DFT results

DFT (r2SCAN) run on RhNi₃Ge₄ in No. 6 finished: enthalpy of formation = -0.34 eV atom⁻¹
DFT (r2SCAN) run on AlSc₃O₆ in No. 206 finished: enthalpy of formation = -3.66 eV atom⁻¹
DFT (r2SCAN) run on Rh₃HoB₂ in No. 191 finished: enthalpy of formation = -0.79 eV atom⁻¹
DFT (r2SCAN) run on Pd₅MgSi in No. 123 finished: enthalpy of formation = -0.60 eV atom⁻¹
DFT (r2SCAN) run on Ga₂Mg₂O₅ in No. 160 finished: enthalpy of formation = -2.39 eV atom⁻¹
r2SCAN+rVV10 run on Hf₂CeN₄ in No. 63 finished: enthalpy of formation = -1.90 eV atom⁻¹
r2SCAN+U run on Y2NiF8 in C2/m finished: enthalpy of formation = -3.85 eV atom⁻¹
r2SCAN+rVV10 run on Sn₂Cd₃Ag₄Se₉ in No. 1 finished: enthalpy of formation = -0.39 eV atom⁻¹
r2SCAN+rVV10 run on ZnCu₂SiTeSe₃ in No. 8 finished: enthalpy of formation = -0.39 eV atom⁻¹
r2SCAN+rVV10 run on Hg₃Cs₂Se₄ in No. 72 finished: enthalpy of formation = -0.75 eV atom⁻¹
r2SCAN+rVV10 run on MgRb₄Br₆ in No. 167 finished: enthalpy of formation = -1.93 eV atom⁻¹
r2SCAN+U+rVV10 run on V₂NiO₆ in No. 136 finished: enthalpy of formation = -2.01 eV atom⁻¹